| formula | symmetry | system | functional | result |
|---|---|---|---|---|
| AlBNP | P-6m2 | -2.4% (0001) biaxial strain | PET-OMat-S+D3(BJ) (machine-learned potential) | total energy per atom referenced to zero strain 33.39 meV/atom; half-trace of the in-plane stress tensor (compression negative) -16.55 GPa |
| GeZrSi2O8 | I-4m2 | - | RPBE | electron band mass 0.39 m0 |
| tetragonal barium dioxide | I4/mmm | - | GW (G0W0 from PBE) | computed Eg^dir 4.005 eV |
| AgAlPt2F12 | P-1 | - | PET-MAD-S 1.6 (machine-learned potential) | lowest zone-centre optic mode frequency (negative when imaginary) 60.60 cm^-1 |